With r2SCAN+rVV10, we obtain for a LaIr(101) slab [P4/mmm] a surface energy per unit area of 1.1 J/m^2. Calculations on a Cs2YbCl4(001) slab [I4/mmm] with r2SCAN+rVV10 yield a surface energy per unit area of 0.2 J/m^2.